Calculated properties

Calculations on Rb2MgCl4 in I4/mmm with r2SCAN+rVV10 yield a Mg–Cl nearest-neighbor distance of 2.47 Å and a Rb–Cl nearest-neighbor distance of 3.24 Å.
With DFT (r2SCAN), we obtain for CaLa4Y3S8 in R-3m an Y–S nearest-neighbor distance of 2.78 Å, a Ca–S nearest-neighbor distance of 2.80 Å and a La–S nearest-neighbor distance of 2.93 Å.
Calculations on HfAuN in R-3m, No. 166 with DFT (r2SCAN) yield a Hf–N nearest-neighbor distance of 2.09 Å and a nearest-neighbour Au–Au distance of 2.89 Å.
Calculations on ReRh2Pt2 in I4/mmm with DFT (r2SCAN) yield a Re–Rh nearest-neighbor distance of 2.66 Å and a nearest-neighbour Pt–Pt distance of 2.72 Å.
Calculations on Co3Hf2 in Cmce, No. 64 with DFT (r2SCAN) yield a nearest-neighbour Co–Co distance of 2.30 Å and a Hf–Co nearest-neighbor distance of 2.60 Å.
Calculations on Mn2HoGe2 in I4/mmm, No. 139 with DFT (r2SCAN) yield a nearest-neighbour Ge–Ge distance of 2.50 Å, a Mn–Ge nearest-neighbor distance of 2.50 Å and a Ho–Ge nearest-neighbor distance of 3.13 Å.
With DFT (r2SCAN), we obtain for Fe6MgP4 in P-6m2, No. 187 a Fe–P nearest-neighbor distance of 2.23 Å and a Mg–P nearest-neighbor distance of 2.67 Å.
Calculations on VN3S2Cl2 in P-1, No. 2 with r2SCAN+rVV10 yield a N–S nearest-neighbor distance of 1.58 Å, a V–N nearest-neighbor distance of 1.71 Å and a V–Cl nearest-neighbor distance of 2.24 Å.